DFT results

We ran DFT-HSE06 on As_In in zinc-blende indium phosphide in F4̄3m (lowest-energy configuration for each charge state) and found that its (0/+1) donor level above the valence band is 0.90 eV, its dε(+1/0)/dP, referenced to the VBM is 22 meV/GPa and its pressure coefficient of the (+1/0) transition level relative to the conduction band, as depth below the CBM is 67 meV/GPa.
We ran HSE06 ΔSCF on r2SCAN+rVV10 geometries on an N atom (bonded to 2 C and Si; one of 3 alike) of gaseous tris(dimethylamino)silane (SiH(NMe2)3) (free gas-phase molecule) and found that its nitrogen 1s ionisation energy referred to the vacuum level and calibrated against one measured line is 403.79 eV and its N 1s BE shift from N with 3 bonded H neighbors in NH₃ vapor is -1.73 eV.
When heavily Sn-doped Si₃Ge (P-4m2) with 0.694% substitution on the Si sublattice (2.5×10²⁰ cm⁻³) (ordered alloy, periodic array of neutral dopants, site beside 2 Si and 2 Ge, at the undoped r2SCAN lattice, site symmetry mm2) is calculated with DFT-r2SCAN (remark: not checked against measurements; another form is close in energy, and other methods may prefer it), the relative change in lattice parameter c on relaxing the cell is 0.100 %, the relative change in lattice parameter perpendicular to c at zero stress is 0.101 %, the (Δa/a)/N_dopant is 4.02 Å3 and the computed lattice-strain contribution to the doping-induced band gap change is 0.007 eV.
When the reaction Al(CH3)2* + F* → Al vacancy + AlF(CH3)2(g) at a top Al atom (originally bonded to 4 F and 2 O) on amorphous AlOF (in a rebuilt form of the surface, 1.39 nm² cell) is calculated with HSE06-D3(BJ)//r2SCAN+rVV10 (remark: not checked against measurements; a state may be metastable; one site of one small amorphous model), the desorption energy of the etching product is 4.04 eV.
We ran DFT-r2SCAN on wurtzite AlN with Sc on 50% of the cation sites ((0001) film at +2% biaxial strain, one quasi-random Al24Sc24N48 cell, lowest unconstrained path found for polarization reversal in 48 formula units) (remark: not checked against measurements) and found that its ferroelectric switching barrier is 17.7 meV per formula unit.
When an In atom (bonded to 5 O; 3.05 Å from the defect) at an O vacancy (charge 0; the missing O was bonded to 2 In and 1 Ga; nearest metals In at 1.7 Å, In at 1.8 Å, Ga at 2.4 Å, In at 3.0 Å and Ga at 3.4 Å) in amorphous phase of In-Ga-Zn-O with 3:2:1 cation stoichiometry is calculated with DFT-r2SCAN (remark: such values missed their lab check, which had only other elements; a learned potential made the glass), the ¹¹⁵In quadrupole coupling C_Q (eQV_zz/h) is 233 MHz and the quadrupole asymmetry parameter η is 0.74.
When gaseous Mo(OH)⁻ (quintet, anion of: hydroxomolybdenum) is calculated with ωB97X-D3(BJ), the net atomic charge of molybdenum in the Hirshfeld scheme is -0.61 e, the Hirshfeld charge on the OH ligand is -0.39 e, the Hirshfeld spin population on the Mo atom is 3.89 and the Hirshfeld spin population on the hydroxo ligand is 0.11.
We ran DFT-PBEsol on the band of the O-H stretch of OH bonded to Hf (the higher in wavenumber of 2 such; one mode per cell) at the reacting site after the step Hf-O-H* + SiCl4 → Hf-O-SiCl3* + HCl (earlier: HfCl4 binds at O-H and loses Cl as HCl, then H2O replaces the grafted group's Cl with OH, releasing HCl (three times)) on α-cristobalite SiO₂(101) with a single-silanol density of 4.9 nm⁻² (cell area 1.6 nm²) (remark: not checked against measurements; a dipole slope is far from the other methods'; the product may have lower forms) and found that its infrared intensity per cell for polarization perpendicular to the surface is 3.3 km/mol.
When CNH₂(a) → CNH(a) + H(a) on the Si-terminated (112) face of the tetragonal polymorph of WSi₂ is calculated with r2SCAN+rVV10//rev-vdW-DF2 (remark: the same calculation in rev-vdW-DF2 missed its lab check; the surface itself rearranges), the forward barrier E_a,fwd, referenced to the adsorbed reactant is 1.12 eV.
We ran transition-state theory on optB88-vdW//r2SCAN+rVV10 on the reaction Si-H* + Ru(chd)(CO)3 → Si-Ru(CO)3(chd·H)* (Ru(chd)(CO)3 = tricarbonyl(1,3-cyclohexadiene)ruthenium) on Si(100)-(2×1), with one H on each dimer atom (1.18 nm² cell, gas at 10 Pa) (remark: r2SCAN+rVV10 missed its lab check on sticking probabilities; the product can fall back, so it assumes a further step that takes 1 s; the saddle may be that of another motion; with estimated vibrations) and found that its log10(r_net / s⁻¹) per site at 150 °C, competing reactions neglected is -9.9, its log10(r_net / s⁻¹) per site at 250 °C, competing reactions neglected is -10.6, its log10(r_net / s⁻¹) per site at 350 °C, competing reactions neglected is -11.0 and its log10(r_net / s⁻¹) per site at 450 °C, competing reactions neglected is -11.3.
When a single Ru adatom on bare θ-TaN(0001), ending in Ta (unreacted with the surface) is calculated with RPBE (remark: the same calculation in r2SCAN+rVV10 missed its lab check), the E_b = E_slab + E_atom − E_slab+atom is 6.53 eV.
When the aqueous [MoO₂(OH)(H₂O)₃]⁺ ion (six-coordinate, distorted octahedral, singlet spin state) is calculated with ωB97M-V/SMD//B3LYP-D4 with no outer waters, the lowest Wiberg bond index (WBI) among the molybdenum–oxo bonds is 1.80, the highest Wiberg bond index between molybdenum and an oxo oxygen is 1.81, the Wiberg index for the molybdenum–hydroxide bond is 0.87, the lowest Wiberg index between molybdenum and an aqua ligand is 0.21 and the WBI_max(Mo–OH₂) is 0.30.
We ran PBEsol + Landauer transport on the fcc Rh(111)/Rh(111) interface with 7.1 × 10¹⁴ S atoms/cm² between the two sides (listed bottom first, close-packed rows parallel across the junction, the two leads twinned) (remark: the same calculation in r2SCAN missed its lab check on sharp joins of pure metals; an idealized interface) and found that its specific resistance is 0.639 fΩ m², its mean electron reflectivity is 58.0 % and its ballistic Landauer conductance per unit area is 0.9090 ×10¹⁵ S/m².
When an O atom (bonded to 3 Ga at 1.84 to 1.92 Å) in non-crystalline Ga-Zn oxide of metal composition Ga:Zn = 2:1 (defect-free, melt-quenched sample 1) is calculated with LAK on r2SCAN geometries (remark: such values missed their lab check; a learned potential made the glass), the oxygen-17 quadrupolar coupling C_Q is 5.49 MHz.
When Sm-doped polar orthorhombic ZrO₂ (Pca2₁) with Sm on 18.8% of cation sites and charge-compensating vacancies on 4.69% of O sites (zero stress, one Zr₂₆Sm₆O₆₁ special quasirandom structure (SQS)) is calculated with DFT-HSE06 (remark: the polar phase is strongly distorted; linear only in small fields), the mean strain-clamped static permittivity, electronic plus ionic is 29.9, the clamped static relative permittivity along a (long axis) is 22.6, the ε_22(0), electronic plus ionic, at fixed strain is 28.6 and the ε_cc(0) at fixed strain, c being the polar axis is 38.6.
We ran DD-r2SCAN on a nearest-neighbor B_C–O_C pair in 4H-silicon carbide in P6₃mc (lowest-energy configuration for each charge state) (remark: its two charges lie on unlike sites or axes; not checked against measurements) and found that its (-1/0) acceptor level above the valence band is 2.78 eV, its dε(0/-1)/dP, referenced to the VBM is 9 meV/GPa and its pressure coefficient of the (0/-1) transition level relative to the conduction band, as depth below the CBM is -6 meV/GPa.
We ran r2SCAN+rVV10 on the band of the symmetric Ru-O stretch of O bonded to three Ru (one mode per cell) at the reacting site after the step MoO2Cl2 → MoOCl2* + O* on bare Ru(0001) (1.0 nm² cell) (remark: such values missed their lab check in r2SCAN+rVV10; the product may have lower forms) and found that its band position (harmonic approximation) is 528 cm-1.
When the reaction Co(Me-amd)2* → Co(Me-amd)* + Me-amd* on Co/Si-terminated CoSi(100) (Me-amd: N,N'-dimethylacetamidinate) is calculated with r2SCAN+rVV10//rev-vdW-DF2 (remark: this method puts whole depositions too far uphill; the energy of spin polarization is rev-vdW-DF2's; may be bound too weakly, as this method favours another spin; the slab's lower magnetic state isn't used), the reaction energy for separately adsorbed reactants and products is -0.19 eV.
When the water-solvated [Ti(H₃SiO₄)(OH)₃(H₂O)₂] complex (distorted octahedral, singlet, ligand bound by 1 O, protonated at O ×3; ligand, in any protonation state: silicate) is calculated with ωB97M-V/SMD//B3LYP-D4 with no outer waters, the IAO partial charge of Ti is 1.48 e, the q_IAO(H₃SiO₄ ligand) is -0.51 e, the ⟨q_IAO⟩ of the OH ligands is -0.40 e, the mean IAO fragment charge per aquo ligand is 0.12 e and the maximum hydrogen IAO charge is 0.434 e.
We ran RPBE on r2SCAN+rVV10 geometries on a shorted capacitor of wurtzite AlN (0001) between Ti-ended TiN(111) electrodes (12 cation planes thick, rock-salt TiN strained to fit the film, abrupt single-domain model) (remark: the same calculation in r2SCAN+rVV10 missed its lab check; sensitive to spin; includes any change in the interface's bonding) and found that its change in electron Schottky barrier height on polarization reversal (P away from minus toward the electrode) is -0.33 eV.
We ran DFT-r2SCAN on an O atom (bonded to 3 Ga; 2.47 Å from the defect) at an O vacancy (charge 0; the missing O was bonded to 3 Ga; nearest metals Ga at 1.6 Å, Ga at 1.6 Å, Ga at 3.0 Å, Ga at 3.1 Å and Ga at 3.8 Å) in a-Ga₂O₃ (remark: such values missed their lab check; a learned potential made the glass; the sign means little, as η is near 1) and found that its oxygen-17 quadrupolar coupling C_Q is 5.15 MHz and its quadrupole asymmetry parameter η is 0.98.
When the gas-phase dissociative ionization e⁻ + CBr2I → CBrI + Br⁺ + 2 e⁻ is calculated with r2SCAN-D4//ωB97X-D3(BJ) (remark: not checked against measurements), the 0 K thermochemical threshold energy is 14.34 eV.
We ran r2SCAN-D4//ωB97X-D3(BJ) on the gas-phase electron–FeCl(CO)₄ collision process yielding the Fe(CO)₄⁺ fragment ion, a neutral Cl atom and 2 free electrons (remark: not checked against measurements; a ground state's spin is unsure) and found that its 0 K thermochemical threshold energy is 10.81 eV.
When Ta₃B₂ in P4/mbm is calculated with RPBE + Boltzmann transport (remark: the same calculation in r2SCAN missed its lab check), the ρ_ph along the a axis at 295 K is 12.0 μΩ·cm, the electrical resistivity due to phonon scattering at 295 K, current along c is 7.08 μΩ·cm and the orientationally averaged phonon-limited resistivity at 295 K is 9.76 μΩ·cm.